We ran optB88-vdW//rev-vdW-DF2 on the reaction SiH3N(CH3)2* → N(CH3)2* + SiH3* on Co/Si-terminated CoSi(100) precovered with 0.6 iPr-dad per nm² (1.56 nm² cell, iPr-dad: 1,4-diisopropyl-1,4-diazabutadiene) (remark: the same calculation in rev-vdW-DF2 missed its lab check on clean surfaces' barriers; only an estimate, as no saddle converged; the clean surface's cell may differ in width) and found that its ΔETS relative to the clean surface (gas-phase reference for both) is 0.03 eV. When the aqueous equilibrium [As(C6H4O2)(OH)4]⁻ ⇌ [AsO3(C6H5O2)]²⁻ + H2O + H⁺ (ligand, in any protonation state: catecholate) is calculated with DLPNO-CCSD(T)/CBS//B3LYP-D4 plus ωB97M-V/SMD solvation with no outer waters and a literature proton hydration energy (remark: the same calculation in ωB97M-V/SMD missed its lab check; the method's mean absolute error on like measurements is 4.4 log units), the pK_a at 25 °C is 8.1. We ran r2SCAN+rVV10 on the band of the bend of CH bonded to two C and Ru (mixed with the C-C stretch of CH bonded to two C and Ru; the 3rd highest in wavenumber of 6 such; 2 modes per cell) at the reacting site after the step RuCp2 → Ru(C5H5)* + C5H5* on Ta(110) with no preadsorbed species (A_cell = 1.2 nm²) (remark: not checked against measurements; the product may have lower forms) and found that its integrated IR absorption intensity per cell, polarised along the surface normal is 0.1 km/mol. We ran ωB97M-V/SMD//B3LYP-D4 on HF-induced Ga–O cleavage of Ga(OH)₂(H₂O)–OSn(OH)₃ in the aqueous phase (cluster representing an oxide of In, Ga, Zn or Sn, such as IGZO or ITO) (3 additional explicit water molecules, 1 M etchant, pathway in which the metal first binds the incoming group) (remark: this method missed its lab check; the metal has fewer neighbors than in many solids, so may react far more easily than its film; the metal may hold too few waters; ωB97M-V's barriers on metals are below measured ones; forms with a further bridge, which can be much lower, were left out) and found that its Gibbs free energy barrier at 25 °C (largest rise from the reactants or any preceding minimum) is 34.3 kJ mol⁻¹ and its log₁₀(k_TST/s⁻¹) per bond (25 °C, [etchant] = 1 M) is 6.8. When an extra C atom in amorphous Ta50Si20N30 (mean over cells, no tunneling) is calculated with PBEsol + harmonic transition-state theory on rescaled r2SCAN geometries and vibrations (remark: not checked against measurements; a cell of the glass isn't fully settled; the settled glass's own saddles weren't calculated, which makes the barrier unsure; a most stable site has a host atom moved to another place, and a lower one may have been missed; for H in metallic glasses such barriers are mostly above the measured ones; a learned potential made the glass; may be off by several orders of magnitude), the base-10 logarithm of the diffusivity in m²/s at 25 °C is -50.4, the base-10 logarithm of the diffusivity in m²/s at 100 °C is -41.6 and the base-10 logarithm of the diffusivity in m²/s at 400 °C is -25.9. We ran HSE06 on the (Al(Ti) + Hᵢ) complex in tetragonal TiSrO₃ (I4/mcm) (charge +1, spin 1/2, about C1 symmetry, nucleus: H with 1 O at 0.97 Å and 2 Sr at 2.44 to 2.46 Å, part of the defect, 2.55 Å from the atom with the most spin) (remark: some of the distortion may be the host's own) and found that its ¹H Fermi contact coupling is 0.82 MHz, its ¹H anisotropic hyperfine constant b (A∥ = a + 2b) is 4.58 MHz and its local spin population from Voronoi analysis is -0.005 electrons. When F migration by the interstitial mechanism in Re (P63/mmc) (at the highest saddle for diffusion in three dimensions, F next to 4 Re) is calculated with r2SCAN, the QTAIM atomic charge q(F) is -0.78 e and the volume of the F atom's Bader basin is 7.1 Å^3. We ran rev-vdW-DF2//r2SCAN+rVV10 on the reaction GeH4 → GeH3* + H* (dissociative adsorption) on Pt(111) surface, no adsorbates or surface termination groups (lateral cell area of 1.07 nm²) (remark: not checked against measurements; its electronic state is in doubt) and found that its reaction energy relative to the separated reactants, product at the best site found is -1.62 eV. When an intermediate of the gas-phase ligand exchange Zr(N(CH3)2)4 + AlH3 → ZrH(N(CH3)2)3 + AlH2(N(CH3)2) (spin multiplicity 1, containing both the breaking and the forming bonds) is calculated with PW6B95-D3(BJ)//ωB97X-D3(BJ) (remark: not checked against measurements), the relative enthalpy at 298 K (vs. separated reactants) is -173.2 kJ mol⁻¹. When Cr on Al's site in wurtzite AlN (P63mc) (charge -2, spin 5/2, about C3v symmetry, nucleus: Al with 4 N at 1.82 to 1.91 Å, 3.16 Å from the atom with the most spin, mean of 3 alike) is calculated with HSE06 (remark: the isotropic part lacks core polarization), the a_iso(²⁷Al) is 3.07 MHz and the b(²⁷Al) = (A∥ − A_iso)/2 is 0.52 MHz. We ran HSE06 on the (C(O) + Ga(Al)) complex in sapphire (Al₂O₃) (lowest-energy structure taken separately for each charge) (remark: the supercell may bias an open shell's anisotropy; not checked against measurements) and found that its thermodynamic transition level ε(-1/-2) relative to the valence band maximum at a hydrostatic volumetric strain of -1.5% is 5.371 eV, its thermodynamic transition level ε(-1/-2) relative to the valence band maximum at a hydrostatic volumetric strain of +1.5% is 5.123 eV, its (-1/-2) charge transition level above the VBM at -2% biaxial strain in the (001) plane is 5.413 eV, its (-1/-2) charge transition level above the VBM at +2% biaxial strain in the (001) plane is 4.868 eV, its thermodynamic transition level (-1/-2) relative to the valence band maximum, uniaxial stress along [100] giving -1% strain, energetically preferred orientation is 5.277 eV and its thermodynamic transition level (-1/-2) relative to the valence band maximum, uniaxial stress along [100] giving +1% strain, energetically preferred orientation is 5.182 eV. When a Ru(Ga) center in zincblende GaP (F4̄3m) (charge -1, spin 1, about C3v symmetry, nucleus: P with 4 Ga at 2.36 to 2.38 Å, 5.98 Å from the atom with the most spin, mean of 3 alike) is calculated with DD-PBE0 on HSE06 geometries (remark: the ground state is unsure; the isotropic part lacks core polarization), the isotropic hfcc a(³¹P) is 15.3 MHz and the b(³¹P) (A∥ = a + 2b) is 1.24 MHz. When crystalline InGaZnO₄ (R3m) at a substitutional Ta doping level of 1.4×10²¹/cm³ (Zn-site fraction 11.1%) (Ga and Zn ordered into separate layers, periodic C1h impurity centers in the neutral charge state, lattice vectors from r2SCAN before doping, SOC off) is calculated with LAK on r2SCAN geometries (remark: not checked against measurements; another form is close in energy, and other methods may prefer it), the EF relative to the CB edge is 1.798 eV. We ran r2SCAN on r2SCAN+rVV10 geometries on a C atom (bonded to H and 3 F) of intact adsorbed CHF3 on clean (101) face of TiO₂ in the anatase structure (adsorbate coverage of 0.86 per nm²) and found that its ground-state q_Bader(C) is 1.79 e, its C Bader charge (core-hole state, incl. hole charge) is 0.89 e and its adsorbate Bader electron gain in the core-hole state (overstates charge transfer) is 0.10. We ran rev-vdW-DF2 on the loss of one H atom from adsorbed CH₃C(CH)OH to the Ir(100) surface, leaving CH₃C(C)OH* and H* (remark: this method missed its lab check) and found that its activation barrier relative to the adsorbed reactant is 0.64 eV. When O on P's site next to Si on In's site in zinc-blende InP (F-43m) (charge +2, atom: Si with 1 O at 1.63 Å and 3 P at 2.30 to 2.35 Å, part of the defect) is calculated with HSE06 ΔSCF on r2SCAN geometries (remark: such values missed their lab check; one k-point can split like atoms by about 0.3 eV; the frozen core may make Si's shifts 10 to 20% too large), the Si 2p binding energy minus that of silicon substituting for indium in charge state +1 is 0.30 eV.